Calculated properties

a free-standing (001) film of 2 cation layers cut from antipolar orthorhombic (Pbca) ZrO2, indexed on a 10.1 × 5.3 × 5.1 Å cell, bare / r2SCAN+rVV10 (remark: not checked against measurements; the film left that phase as it relaxed, and what it became depends on the search) / excess energy per surface area (mean of both faces, relative to the crystal): 1.580 J/m² / energy relative to the bulk monoclinic (P21/c) phase: 1327.8 meV per cation / magnitude of the difference between its faces' vacuum levels: 0.00 eV